DFT results

Ba4Mg (space group I4/m) was studied in r2SCAN, where its heat of formation equals 0.0 eV/atom.
orthorhombic ZnAg2O2 (space group Ibam, no. 72) was studied in SevenNet-0 (machine-learned potential), where its heat of formation equals -0.6 eV/atom.
tetragonal TiSiSb (space group P4/nmm, no. 129) was studied in PET-MAD-S 1.6 (machine-learned potential), where its heat of formation equals -0.5 eV/atom.
RbRhS2 (space group R3m) was studied in PBEsol, where its heat of formation equals -0.8 eV/atom.
trigonal Hg6SSe2Te3 (space group P3m1, no. 156) was studied in WC (remark: doubtful: it includes the strain energy of another functional's geometry), where its heat of formation equals -0.2 eV/atom.
Zr5TiN6 (space group P-6m2) was studied in MS-PBEl, where its heat of formation equals -1.6 eV/atom.
Within PBEsol, trigonal Ga2Au2YSr (space group P-3m1, no. 164) is found to have a heat of formation of -0.8 eV/atom.
Within r2SCAN, tetragonal CuHg3 (space group I4/mmm, no. 139) is found to have a heat of formation of 0.3 eV/atom.
Within r2SCAN, NbCrN (space group P4/nmm) is found to have a heat of formation of -0.8 eV/atom.
tetragonal SrNa2SiO4 (space group I-42m, no. 121) was studied in PBEsol, where its heat of formation equals -2.5 eV/atom.
Within MACE-MPA-0 (machine-learned potential), KIrS2 (space group R-3m) is found to have a heat of formation of -0.4 eV/atom.
Within PBEsol, Hf3AuCu2 (space group P4/mmm) is found to have a heat of formation of -0.2 eV/atom.
orthorhombic Al3NP2 (space group Imm2, no. 44) was studied in PBEsol+D3(BJ), where its heat of formation equals -0.7 eV/atom.
Within WC, tetragonal AlInCaSe4 (space group I-4, no. 82) (remark: doubtful: it includes the strain energy of another functional's geometry) is found to have a heat of formation of -1.0 eV/atom.
ScAgS2 (space group R-3m) was studied in PET-OMAD-S (machine-learned potential), where its heat of formation equals -1.2 eV/atom.
Within HSE06, orthorhombic CuIr2Sc3 (space group Cmmm, no. 65) (remark: doubtful: it includes the strain energy of another functional's geometry) is found to have a heat of formation of -0.9 eV/atom.
Within PBEsol, Zr4CO3 (space group P2/m) is found to have a heat of formation of -2.2 eV/atom.
rhombohedral Ca8BaAs6 (space group R-3, no. 148) was studied in r2SCAN, where its heat of formation equals -1.4 eV/atom.
orthorhombic MoTiSi4 (space group F222, no. 22) was studied in HSE06, where its heat of formation equals -0.5 eV/atom.
Within r2SCAN+rVV10, tetragonal AlGa2In2P5 (space group I-4m2, no. 119) is found to have a heat of formation of -0.5 eV/atom.
BeCuSn2As4 (space group I-42m) was studied in PBEsol, where its heat of formation equals 0.0 eV/atom.
CaLaMg4As4 (space group C2/m) was studied in optPBE-vdW, where its heat of formation equals -1.0 eV/atom.
orthorhombic Mg5CaGe2O2 (space group Imm2, no. 44) was studied in LDA, where its heat of formation equals -1.2 eV/atom.
Within HSE06, orthorhombic Hg2Zn2SeTe3 (space group Pmm2, no. 25) is found to have a heat of formation of -0.5 eV/atom.
monoclinic WAlN3 (space group P2_1/m, no. 11) was studied in PBEsol, where its heat of formation equals -0.6 eV/atom.
Within PET-MAD-S 1.6 (machine-learned potential), hexagonal Mo3Ru2N5 (space group P-6m2, no. 187) is found to have a heat of formation of 0.0 eV/atom.
Within SOGGA11, orthorhombic AlGa2CuIr2Ti3 (space group Amm2, no. 38) is found to have a heat of formation of -0.7 eV/atom.
tetragonal Al2CuAgTe4 (space group I-42m, no. 121) was studied in LAK (remark: doubtful: it includes the strain energy of another functional's geometry), where its heat of formation equals -0.4 eV/atom.
Within TM, hexagonal AlZnTi4N2 (space group P-6m2, no. 187) is found to have a heat of formation of -1.2 eV/atom.
orthorhombic AuSr2 (space group Pnnm, no. 58) was studied in AM05 (remark: doubtful: it includes the strain energy of another functional's geometry), where its heat of formation equals -0.5 eV/atom.
trigonal Ta2CaSrBa2O9 (space group P-3m1, no. 164) was studied in r2SCAN+D3(BJ), where its heat of formation equals -3.4 eV/atom.
trigonal PtSnHfS6 (space group P3m1, no. 156) was studied in r2SCAN (remark: doubtful: it includes the strain energy of another functional's geometry), where its heat of formation equals -0.9 eV/atom.